LAK ΔSCF on r2SCAN geometries run on W(110)/m-HfO2(010)/W(110) (+5.6 O/nm²), O atom (bonded to 4 Hf at 2.10 to 2.22 Å; 3.2 Å from the defect's centre; 4.3 Å into the monoclinic HfO2(010) from the electrode's outer plane) at interstitial O (1.5 Å into the monoclinic HfO2(010) from the electrode's outer plane) in a stack (remark: atoms' shifts narrowly missed their lab check; one small model of the interface; the shift's zero is unsure by a few tenths of an eV) finished: O 1s XPS chemical shift relative to the average binding energy 3–5.5 Å from the metal electrode in defect-free monoclinic HfO2(010) = 0.43 eV
a collision-limit estimate on r2SCAN-D4//PBE0-D3(BJ) with Lindemann falloff run on gas-phase reaction MoO2I2 → MoOI2 + O (remark: not checked against measurements) finished: log10 of an upper bound on the rate constant in s⁻¹ at 300 °C, in 100 Pa of N2 = -38.6
r²SCAN run on amorphous InGaZnO4 of low density (5.53 g/cm³), In atom (bonded to 6 O at 2.11 to 2.30 Å), defect-free, quenched sample 2 (remark: such values missed their lab check, which had only other elements; a learned potential made the glass) finished: ¹¹⁵In quadrupolar coupling constant C_Q = -126 MHz, η (EFG) = 0.67
LDA run on perovskite (SrTiO3)_4 containing 3 substitutional Ba at Sr positions, lowest arrangement found, (110) film clamped to the lattice of SrRuO3, space group Pmm2, pseudocubic axes a ≤ b, single domain at 0 K and fixed strain (remark: the same calculation in r2SCAN+rVV10 missed its lab check; for one orientation of the dopants; seems to include a switch that may be irreversible; the cell is polar, so this may be a frozen ferroelectric's response; omits the quantum motion that keeps real SrTiO3 non-polar) finished: secant permittivity along the film normal between ±1 MV/cm = 328, induced polarization along the film normal at E = 1 MV/cm (stiffer bias polarity) = 6.09 μC/cm², dielectric energy storage density under 1 MV/cm perpendicular to the film for the stiffer field sign = 2.81 J/cm³